r²SCAN+rVV10 gives the reaction HCl(g) → HCl(surface, split or whole) on HCl/m-HfO₂(1̄11) at a coverage of 5.3 HCl per nm², starting from the clean surface (periodic surface cell, 1.31 nm² in area) (remark: not checked against measurements; a rebuilt layer, which a real surface needn't reach) a mean energy change of the reaction on going from zero to this coverage of -1.72 eV and an interval-averaged reaction energy (coverage from 3.1/nm² to the current coverage) of -1.34 eV. rev-vdW-DF2//r²SCAN+rVV10 gives the reaction HCl(g) → Cl(surface) + 1/2 H2(g) on monolayer Cl-terminated Si(111) (one Cl per top Si atom) after uptake of a further 6.9 Cl atoms per nm² (periodic surface cell, 1.15 nm² in area) (remark: r2SCAN+rVV10 missed its lab check on metals; a rebuilt layer, which a real surface needn't reach) a mean energy change of the reaction on going from zero to this coverage of -0.29 eV. RPBE//r²SCAN+rVV10 gives the reaction H2S(g) → S(surface) + H2(g) on Ni(111) + 6.4 S/nm² (adsorbed on the bare surface) (periodic surface cell, 0.62 nm² in area) (remark: r2SCAN+rVV10 missed its lab check; its electronic state is in doubt) a mean energy change of the reaction on going from zero to this coverage of -1.27 eV. HSE06//r²SCAN+rVV10 predicts that the reaction NH2(surface) + 1/2 F2(g) → F(surface) + 1/2 N2(g) + H2(g) on GaN(0001) with a mixed termination of 75% Ga–NH₂ and 25% Ga–NH₃, after F replaces 2.9 × 10¹⁴ NH₂ per cm² (periodic surface cell, 1.05 nm² in area) (remark: not checked against measurements; the polar slab has an unscreened field) has a mean energy change of the reaction on going from zero to this coverage of -3.00 eV. r²SCAN+rVV10 gives the reaction HF(g) → HF(surface, split or whole) on reorganized amorphous SiO₂ surface with fluorine after HF adsorption to a coverage of 4.1 nm⁻² (periodic surface cell, 1.45 nm² in area) (remark: not checked against measurements; a rebuilt layer, which a real surface needn't reach; one patch of a glass that a learned potential made) a mean energy change of the reaction on going from zero to this coverage of -0.75 eV and an interval-averaged reaction energy (coverage from 2.8/nm² to the current coverage) of -0.66 eV. RPBE//r²SCAN+rVV10 gives the reaction HF(g) → F(surface) + 1/2 H2(g) on Al(100) + 3.1 F/nm² (adsorbed on the bare surface) (periodic surface cell, 1.27 nm² in area) (remark: r2SCAN+rVV10 missed its lab check; a rebuilt layer, which a real surface needn't reach) a mean energy change of the reaction on going from zero to this coverage of -1.43 eV. RPA@PBEsol//r²SCAN+rVV10 predicts that the reaction O(surface) + 2 HCl(g) → 2 Cl(surface) + H2O(g) on surface obtained from bare a-Al₂O₃ by exchanging 0.9 O per nm² for 2 Cl apiece (periodic surface cell, 1.11 nm² in area) (remark: not checked against measurements; a rebuilt layer, which a real surface needn't reach; one patch of a glass that a learned potential made) has a mean energy change of the reaction on going from zero to this coverage of -1.97 eV. r²SCAN+rVV10 predicts that the reaction 2 N(surface) + 3 H2O(g) → 3 O(surface) + 2 NH3(g) on initially bare β-Si₃N₄(101̄0) after 1.5 substitutions per nm², each of 3 O for 2 N (periodic surface cell, 1.32 nm² in area) (remark: not checked against measurements; a rebuilt layer, which a real surface needn't reach) has a mean energy change of the reaction on going from zero to this coverage of -7.39 eV and an interval-averaged reaction energy (coverage from 0.8/nm² to the current coverage) of -7.54 eV. rev-vdW-DF2//r²SCAN+rVV10 predicts that the reaction H(g) → H(surface) on bixbyite In₂O₃(111) slab with 13.5 H adatoms per nm² on its originally bare surface (periodic surface cell, 1.78 nm² in area) (remark: not checked against measurements; a rebuilt layer, which a real surface needn't reach; electrons probably enter the slab's conduction band, so it's sensitive to the cell and method) has a mean energy change of the reaction on going from zero to this coverage of -2.56 eV. r²SCAN+rVV10 predicts that the reaction 1/2 Cl2(g) → Cl(surface) on initially bare Ag(111), after adsorbing 13.9 Cl per nm² (0.86 nm² cell) (remark: this method missed its lab check; a rebuilt layer, which a real surface needn't reach) has a mean energy change of the reaction on going from zero to this coverage of -1.52 eV and an interval-averaged reaction energy (coverage from 10.4/nm² to the current coverage) of -1.28 eV. RPBE//r²SCAN+rVV10 gives the reaction F(g) → F(surface) on diamond (100) surface, initially bare with (2×1) symmetric dimers, with 7.9 × 10¹⁴ F atoms/cm² adsorbed (periodic surface cell, 1.01 nm² in area) (remark: r2SCAN+rVV10 missed its lab check on metals; r2SCAN+rVV10's magnetism here may be an artefact) a mean energy change of the reaction on going from zero to this coverage of -4.46 eV. r²SCAN+rVV10 gives the reaction HF(g) → F(surface) + 1/2 H2(g) on Mo(100) + 5.1 F/nm² (adsorbed on the bare surface) (periodic surface cell, 0.79 nm² in area) (remark: this method missed its lab check; r2SCAN+rVV10's magnetism here may be an artefact) a mean energy change of the reaction on going from zero to this coverage of -1.78 eV.